Simulation summary

At the PBEsol level, Cs2AgInBr5Cl [I4mm] shows an average volume per atom of 32 Å3/atom.
According to MACE-MPA-0+D3(BJ) (machine-learned potential), a neutral N vacancy (next to 6 Sc) in Sc5InN6 [C2/m] (24-atom cell, from the pure elements) has a formation energy E_f of 4.3 eV.